Rh3PtGe2 [Pmc21] / DFT (r2SCAN) / elastic constant (C44): 70.5 GPa / elastic constant (C55): 93.7 GPa / elastic constant (C66): 65.5 GPa
Ca2VO3 [P-3m1, no. 164] / r2SCAN+U / bulk modulus: 137 GPa
LaNiO2(O2) [P-1, no. 2] / r2SCAN+U / energy above hull: 169 meV/atom / density: 5.62 g/cm³
Ba3Cr2O8 [Cc, no. 9] / hybrid DFT (HSE06) / theoretical band gap: 2.3 eV
Sc4Hf2Sn3N3 [C2/c] / DFT (r2SCAN) / states at the Fermi level: 0.33 per eV per atom
Cd2PbAs2 [P-3m1] / r2SCAN+rVV10 / quadrupole coupling size (As): 0.352 MHz / highest NQR line (As): 0.176 MHz
LaSc [P4/mmm] / DFT (r2SCAN) / interband ε2 (0.5 eV): 48 / interband ε2 (0.75 eV): 44 / interband ε2 (1 eV): 39 / interband ε2 (1.25 eV): 33 / interband ε2 (1.5 eV): 25 / interband ε2 (2 eV): 19
BaCa(SO4)2 [P-3m1] / r2SCAN shifted to the HSE06 gap / onset of direct absorption at 1 per μm: 7.57 eV / theoretical onset above band gap: 0.38 eV / onset of direct absorption at 10 per μm: 8.78 eV / direct absorption at 589 nm: 0.00 per μm / efficiency of an ideal solar cell 0.5 μm thick by direct absorption: 0.0 %